First-principles data

Task: estimate the ωB97M-V/SMD//B3LYP-D4 result for the aqueous cleavage of the Ga-N bond of Ga(NH2)2(NH3)-NHGa(NH2)2(NH3) (a cluster model of GaN) by H3PO4 (3 further explicit waters, etchant at 1 mol/L, a path on which the metal first binds the new group) (remark: this method missed its lab check; includes the metal's uptake of water; the metal may hold too few waters; forms with a further bridge, which can be much lower, were left out).
Answer: electronic energy of the reactant complex relative to the separated reactants -360.3 kJ/mol, electronic energy of the first transition state relative to the separated reactants (Ga-O forms) -343.8 kJ/mol, electronic energy of the intermediate relative to the separated reactants (with the bond whole and a new group other than water on the metal) -392.5 kJ/mol, electronic energy of the second transition state relative to the separated reactants (Ga-N breaks) -344.5 kJ/mol and electronic energy of the product complex relative to the separated reactants -393.7 kJ/mol